Simulation summary

a-La₂O₃, reaction La-O + CH3OH → La-OCH3 + H-O of one molecule with one La-O bond, one representative scissile bond (2.41 Å), attacked La centre bound to 6 O, leaving-group O bound to 4 La at 95°, 98° and 110° to the scissile bond
functional: r2SCAN+rVV10
remark: this method missed its lab check on reaction energies; a learned potential made the glass; other bonds change too; the search is unsure in glasses with a metal; the molecule falls apart with no barrier; the attacked bond doesn't fully break; the search may have missed a lower form
free energy of reaction (each gas at 1 bar, 25 °C): 1.25 eV
free energy of reaction (each gas at 1 bar, 400 °C): 2.02 eV
free energy of reaction (each gas at 1 bar, 900 °C): 3.03 eV

a-Y₂Si₂O₇, reaction Si-O + HF → Si-F + H-O of one molecule with one Si-O bond, one site chosen for a low-lying TS, bond length 1.61 Å, attacked Si neighbors: 4 O, leaving O neighbors: 1 Si + 2 Y, angles to the bond: 88°, 141°
functional: r2SCAN+rVV10
remark: this method missed its lab check on reaction energies; a learned potential made the glass; other bonds change too; the search is unsure in glasses with a metal; the molecule splits at another bond first; the attacked bond doesn't fully break
free energy of reaction (each gas at 1 bar, 25 °C): 0.04 eV
free energy of reaction (each gas at 1 bar, 400 °C): 0.65 eV
free energy of reaction (each gas at 1 bar, 900 °C): 1.43 eV

amorphous InGaZnO4, reaction Ga-O + H2O → Ga-OH + H-O of one molecule with one Ga-O bond, at one 1.84 Å bond picked as typical, with the attacked Ga bonded to 4 O, and the leaving O to 2 Ga and 1 Zn at angles of 118° and 122° to the bond
functional: r2SCAN+rVV10
remark: this method missed its lab check on reaction energies; a learned potential made the glass; other bonds change too; the search is unsure in glasses with a metal; the attacked bond doesn't fully break; includes a lasting rearrangement of the glass
free energy of reaction (each gas at 1 bar, 25 °C): 1.17 eV
free energy of reaction (each gas at 1 bar, 400 °C): 1.84 eV
free energy of reaction (each gas at 1 bar, 900 °C): 2.69 eV